DFT results

| Crystal | Space group | System | Method | Remark | Result |
|---|---|---|---|---|---|
| Ti2AlN | P6_3/mmc, #194 | Bi_N | r²SCAN | not checked against measurements | solution energy of Bi relative to bulk Bi and N2 11.85 eV |
| V2N | P-31m, #162 | Cd_N, most favorable crystallographically distinct site, rich conditions limited only by the pure elements or spontaneous vacancies, no other intermetallics or compounds included | RPBE on r2SCAN geometries | not checked against measurements | defect formation energy of dissolved Cd, V-rich chemical potentials, bulk Cd reference 6.29 eV; defect formation energy of dissolved Cd, N-rich chemical potentials, bulk Cd reference 8.83 eV |